Computed values

O$_3$(ads) → O$_2$(ads) + O(ads) on the Ni(111) surface / harmonic transition-state theory on r2SCAN+rVV10//rev-vdW-DF2 (remark: the same calculation in rev-vdW-DF2 missed its lab check on barriers; a stray imaginary mode, so a lower structure may lie near; it probably has a faster way to split; no saddle, as the path falls straight to the products; further bonds break past the saddle) / log10 of the forward rate constant in s⁻¹ at 200 °C: 12.1 / log10 of the forward rate constant in s⁻¹ at 300 °C: 12.2 / log10 of the forward rate constant in s⁻¹ at 400 °C: 12.2
amorphous In-Ga mixed oxide with a molar In-to-Ga ratio of 1:5, O atom (bonded to 3 Ga at 1.86 to 1.87 Å), quenched, defect-free, sample ID 3 / r2SCAN with semicore states (remark: such values missed their lab check; a learned potential made the glass) / ¹⁷O QCC (C_Q): 6.00 MHz